Compound  Symmetry  Case  Theory  Result
rhombohedral magnesium diiodide  R-3m, rhombohedral  free-standing 2D crystal, 2 layers  HISS  theoretical lowest direct band-gap energy E_dir 5.461 eV; harmonic mean of the directional hole effective masses 0.648 mₑ
rhombohedral Hf2InN  R3m, rhombohedral  -  DFT-PBEsol  elastic tensor component C13 103.6 GPa; elastic tensor component C33 254.6 GPa; elastic tensor component C44 94.54 GPa; νH 0.246; longitudinal wave velocity of the polycrystalline aggregate 4.783 km/s; transverse elastic wave velocity in the polycrystal 2.775 km/s